Calculated properties

Task: estimate the DFT (r2SCAN) result for monoclinic Sr2MnHgO2Se2 (Cm, monoclinic).
Answer: E_form -1.83 eV atom⁻¹

Task: estimate the MACE-MPA-0 (machine-learned potential) result for Ca3Ga2O6 (I4/mmm).
Answer: E_form -2.57 eV atom⁻¹

Q: What does MACE-MPA-0 (machine-learned potential) give for cubic La2CdSi (Fm-3m, cubic)?
A: The E_form is -0.42 eV atom⁻¹.

Q: What does r2SCAN+SOC give for orthorhombic CaSnPbTe3 (Imm2, orthorhombic)?
A: The E_form is -0.84 eV atom⁻¹.

Task: estimate the MACE-MPA-0 (machine-learned potential) result for YTaN2O (Fmm2).
Answer: E_form -1.94 eV atom⁻¹

Q: What does TM give for rhombohedral AuB4 (R-3m, rhombohedral)?
A: The E_form is 0.52 eV atom⁻¹.

Q: What does DFT-PBEsol give for orthorhombic ordered Ga0.8Al0.2P0.8As0.2 (Imm2, orthorhombic)?
A: The E_form is -0.42 eV atom⁻¹.

Task: estimate the MACE-MPA-0 (machine-learned potential) result for tetragonal Ag5Cu4 (I4/mmm, tetragonal).
Answer: E_form 0.10 eV atom⁻¹

Task: estimate the DFT (r2SCAN) result for GaAl2P2As (P3m1).
Answer: E_form -0.63 eV atom⁻¹

Q: What does hybrid DFT (HSE06) give for orthorhombic La3TaO7 (C2221, orthorhombic)?
A: The E_form is -3.49 eV atom⁻¹.

Q: What does DFT-PBEsol give for hexagonal TiMoN2 (P-6, hexagonal)?
A: The E_form is -1.18 eV atom⁻¹.

Task: estimate the r2SCAN+SOC result for tetragonal Hf4CN2 (I4/mmm, tetragonal).
Answer: E_form -1.43 eV atom⁻¹

Q: What does PET-OMAD-S (machine-learned potential) give for rhombohedral CaPbSSe (R3m, rhombohedral)?
A: The E_form is -1.31 eV atom⁻¹.

Task: estimate the hybrid DFT (HSE06) result for Ba2Tl2O5 (Ima2).
Answer: E_form -1.57 eV atom⁻¹

Task: estimate the DFT (LDA) result for TiPt3 (I4/mmm).
Answer: E_form -0.86 eV atom⁻¹

Task: estimate the hybrid DFT (HSE06) result for MnBeGeSiAs4 (I-4).
Answer: E_form -0.23 eV atom⁻¹

Task: estimate the DFT (LDA) result for rhombohedral K4CdP2 (R-3m, rhombohedral).
Answer: E_form -0.38 eV atom⁻¹

Task: estimate the hybrid DFT (HSE06) result for trigonal In6N2P3As (P3m1, trigonal).
Answer: E_form -0.01 eV atom⁻¹

Task: estimate the DFT (r2SCAN) result for rhombohedral lithium indium ditelluride (LiInTe2) (R-3m, rhombohedral).
Answer: E_form -0.66 eV atom⁻¹

Task: estimate the PET-MAD-S 1.6 (machine-learned potential) result for tetragonal ordered MgSn0.5Ge0.5P2 (I-4, tetragonal).
Answer: E_form -0.40 eV atom⁻¹

Task: estimate the PET-OMAD-S (machine-learned potential) result for rhombohedral ordered PbSnS1.5Se0.5 (R-3m, rhombohedral).
Answer: E_form -0.50 eV atom⁻¹

Q: What does DFT-PBEsol give for orthorhombic VMoSiGe (Pmm2, orthorhombic)?
A: The E_form is -0.23 eV atom⁻¹.

Task: estimate the revTPSS result for Sc4Ru3Ir (Im-3m) (remark: doubtful: it includes the strain energy of another functional's geometry).
Answer: E_form -0.63 eV atom⁻¹

Task: estimate the DFT (LDA) result for tetragonal SbAlO2S (P4mm, tetragonal).
Answer: E_form -1.80 eV atom⁻¹